DFT results

## interstitial H atom close to the interface between Al2O3 and 4H-SiC(0001), 2.5 Å into the 4H-SiC from interface 2, the C face, (000-1), of 4H-SiC against Al2O3, bonded to 1 C + 1 Si at charge +1, bonded to 1 C at charge -1
HISS results
remark: one site in one model; a metastable level in HSE06; the same calculation in HSE06 missed its lab check
(+1/0) charge transition level above the VBM of 4H-SiC: 2.33 eV
(0/-1) charge transition level above the VBM of 4H-SiC: 2.15 eV

## clean (110) surface of molybdenum, Al atom (in C2H6Al; bonded to 2 C, and to 3 Mo of the surface) of the adsorbed product of the step AlHMe2 → AlMe2* + H*, 0.89 nm⁻² coverage
PBEsol ΔSCF on r2SCAN+rVV10 geometries results
remark: not checked against measurements; the product may have lower forms
core-level Al 2p3/2 binding-energy shift (relative to Al bonded to H and 2 C in gaseous AlHMe2, after adding the adsorbate-free surface's work function): -2.74 eV